Computed values

Q: What does LC-ωPBE-D3(BJ)/SMD//B3LYP-D4 give for aqueous Ge-O scission with H3PO4 as the etching species (GeF3-OSiH3 cluster for SiGe oxide) (3 further explicit waters, etchant at 1 mol/L, associative path) (remark: this method missed its lab check)?
A: The Gibbs energy barrier at 25 °C (largest rise from the reactants or any minimum reached first) is 51.9 kJ/mol and the log10 of the Eyring rate per bond in s⁻¹ (25 °C, 1 mol/L of etchant) is 3.7.